compound	space group	theory	calculated band gap [eV]
Na2Cu2TiTe4	C2/m	r2SCAN meta-GGA	0.0